Simulation summary

Crystal  System  Functional  Remark  Result
CH$_2$CH$_2$I adsorbed on O-precovered Ru(0001) with 9.8 O atoms per nm²  surface cell area 1.02 nm²  RPBE//rev-vdW-DF2  the same calculation in rev-vdW-DF2 missed its lab check on clean surfaces  formation energy (against CH4(g), HI(g) and H2(g)) 2.54 eV
substitutional N on an O site near the amorphous SiO$_2$/amorphous InGaZnO$_4$ interface  3.0 Å into the amorphous InGaZnO4 from interface 1, at a site bonded to 1 Ga + 1 In + 2 Zn, Fermi level at the VBM of amorphous InGaZnO4, against N2 molecules and O2 molecules  HSE06  one site in one model; not converged with the cell's size; not checked against measurements  formation energy (charge 0) 4.88 eV
Ru(CO) adsorbed on Al-terminated RuAl(100) precovered with 16.7 O per nm²  1.07 nm² cell  RPBE//rev-vdW-DF2  the same calculation in rev-vdW-DF2 missed its lab check on clean surfaces; the surface itself rearranges; the layer rearranges into a lower form than its reference; the layer has a lower arrangement that the search missed  formation energy (against Ru(s), CH4(g), H2O(g) and H2(g)) 3.28 eV
near-interfacial oxygen vacancy in the Al$_2$O$_3$/Ge(001) system  6.0 Å into the amorphous Al2O3 from interface 1, the upper (001) face of Ge against Al2O3, at a site bonded to 3 Al, Fermi level at the VBM of Ge, against O2 molecules  HSE06  one site in one model; includes a wider rearrangement of the stack; not checked against measurements  formation energy (charge +1) 5.27 eV; formation energy (charge 0) 6.57 eV
HCOO on acac-precovered Rh(111) (1.9 acac/nm²)  1.57 nm² cell, acac: acetylacetonate  optB88-vdW//rev-vdW-DF2  the same calculation in rev-vdW-DF2 missed its lab check on clean surfaces  formation energy (against H2O(g), CH4(g) and H2(g)) 0.86 eV
H_i near the HfO$_2$/InP(001) interface with In termination  4.5 Å into the InP from interface 2, the lower cation-terminated (001) face of InP against HfO2, bonded to 1 H at charge +1, bonded to 1 In at charge -1, Fermi level at the VBM of InP, against H2 molecules  HSE06  one site in one model; not checked against measurements  formation energy (charge 0) 1.48 eV
IrF* on Si-terminated IrSi(011) (b < a < c) at a preadsorbed F coverage of 10.2 nm⁻²  surface cell area 1.57 nm²  RPBE//rev-vdW-DF2  the same calculation in rev-vdW-DF2 missed its lab check on clean surfaces; the surface itself rearranges; the layer rearranges into a lower form than its reference; the search may have missed a lower arrangement of the layer; may include a further rebuilding of the surface  formation energy (against Ir(s), HF(g) and H2(g)) 2.59 eV; change in adsorption energy from the clean surface (positive if weaker) 1.95 eV
interstitial O near the interface of SiO2 on Si(111)  0.5 Å into the Si from interface 2, bonded to 2 Si at charge 0, Fermi level at the VBM of Si, against O2 molecules  HSE06  one site in one model; not checked against measurements  formation energy (charge 0) -3.15 eV
Ti_ad on the Al-terminated Al$_3$Ti(110) slab already bearing 5.7 Al(CH$_3$) adsorbates per nm²  surface cell area 1.4 nm²  r²SCAN+rVV10//rev-vdW-DF2  the same calculation in rev-vdW-DF2 missed its lab check on clean surfaces; the layer rearranges into a lower form than its reference; the search may have missed a lower arrangement of the layer  formation energy (against Ti(s)) -0.43 eV; change in adsorption energy from the clean surface (positive if weaker) -1.00 eV
interstitial H near the interface of amorphous SiO2 on β-Ga2O3(-201)  5.9 Å into the amorphous SiO2 from interface 2, bonded to 1 O at charge +1, bonded to 1 Si at charge -1, Fermi level at the VBM of β-Ga2O3, against H2 molecules  r2SCAN  one site in one model; includes a wider rearrangement of the stack; not converged with the cell's size; not checked against measurements  formation energy (charge -1) 3.07 eV
F on O's site in amorphous Ga-Zn oxide (Ga:Zn = 5:1)  mean over 3 sites with 1 Ga + 1 Zn around the defect's anion, Fermi level at the conduction band minimum, against ½F2 and ½O2  HSE06  a learned potential made the glass; not checked against measurements  formation energy (charge -1) 0.06 eV
near-interfacial oxygen vacancy in the GeO$_2$/Ge(111) system  3.0 Å into the amorphous GeO$_2$ from interface 1, site bonded to 2 Ge, E$_F$ at the VBM of Ge, vs. O$_2$ molecules  HISS  one site in one model; not checked against measurements  formation energy (charge +1) 5.26 eV; formation energy (charge 0) 3.42 eV
OH on Ru/Si-terminated CsCl-type RuSi(110) precovered with 10.3 O atoms per square nanometre  surface cell area 0.97 nm²  rev-vdW-DF2  this method missed its lab check on clean surfaces; the surface itself rearranges; the layer rearranges into a lower form than its reference; may include a further rebuilding of the surface  formation energy (against H2O(g) and H2(g)) -0.85 eV; change in adsorption energy from the clean surface (positive if weaker) -0.44 eV
O_i in a-In-Ga-O (In:Ga = 1:5)  at a site where it rests at charge 0 as a peroxide ion, with O bonded to Ga at 1.86 Å, Ga at 2.35 Å, and O bonded to Ga at 2.04 Å, Ga at 2.19 Å, In at 2.32 Å, Fermi level at the conduction band minimum, against ½O2  DD-PBE0  a learned potential made the glass; not checked against measurements, and a related check on crystals missed; a single hole may be bound too weakly; one site in one model; includes a lasting rearrangement of the glass  formation energy (charge -1) -0.58 eV
H_i near the Al$_2$O$_3$/GaAs(001) interface with As termination  4.4 Å into the amorphous Al2O3 from interface 1, the upper As-terminated (001) face of GaAs against Al2O3, bonded to 1 O at charge +1, bonded to 1 Al at charge -1, Fermi level at the VBM of GaAs, against H2 molecules  r2SCAN  one site in one model; its depth differs with its charge; not checked against measurements  formation energy (charge -1) 0.35 eV
SiF adsorbed on Si-terminated NbSi$_2$(10-12) with 13.7 × 10¹⁴ atoms/cm² of predeposited Si  surface cell area 1.53 nm²  RPBE//rev-vdW-DF2  the same calculation in rev-vdW-DF2 missed its lab check on clean surfaces; the surface itself rearranges; the layer has a lower arrangement that the search missed  formation energy (against HF(g), SiH4(g) and H2(g)) -0.93 eV; change in adsorption energy from the clean surface (positive if weaker) 0.55 eV